Within PBEsol, a substitutional Br impurity at the Fe site in Fe1 La2 Li1 O6 (R-3) (1 out of 4) (remark: not the ground state) is found to have a substitution energy E_sub of 5.73 eV.